Computed values

## InGa3O6 (space group Cm), +2.25% uniaxial strain along [010]
GFN1-xTB (tight binding) results
atomic volume: 12.0 A^3/atom

## CoAl4 (space group I4/mmm)
EAM (force field) results
atomic volume: 15.5 A^3/atom

## orthorhombic TaSbO₅ (space group Pmmm)
PBEsol+U results
atomic volume: 14.1 A^3/atom

## hexagonal Ta₂Co₃Si (space group P6₃/mmc)
GGA-PBE results
atomic volume: 12.8 A^3/atom